First-principles data

crystal, symmetry, system, functional, remark, result
quartz (SiO₂), P3₂21, nearest-neighbor Ga(Si)–Cuᵢ pair, hybrid DFT (HSE06), -, complex binding energy for E_F at the VBM (energy cost of separating the pair) 1.30 eV; complex binding energy for E_F at midgap (energy cost of separating the pair) 1.48 eV; complex binding energy for neutral defects (energy cost of separating the pair) 6.56 eV
monoclinic ZrO2, P21/c, F on O's site next to a vacancy of Zr, hybrid DFT (HSE06), the host may rearrange around F_O–v_Zr(0); F_O–v_Zr can rearrange into a lower defect; the host may rearrange around v_Zr(0); v_Zr can rearrange into a lower defect, complex binding energy for neutral defects (energy cost of separating the pair) 4.05 eV
rutile SnO2, P42/mnm, N on O's site next to N on O's site, hybrid DFT (HSE06), N_O(+5) can rearrange into a lower defect; N_O(+5) may not be converged; the host may rearrange around N_O(+5), complex binding energy for E_F at the VBM (energy cost of separating the pair) -1.32 eV
β-Ga₂O₃, C2/m, nearest-neighbor C(O)–Ti(Ga) pair, PBE0, -, complex binding energy for (C(O)–Ti(Ga))⁺ from C(O)⁰ + Ti(Ga)⁺ (energy cost of separating the pair) -0.02 eV; complex binding energy for (C(O)–Ti(Ga))⁻ from C(O)⁻ + Ti(Ga)⁰ (energy cost of separating the pair) 0.71 eV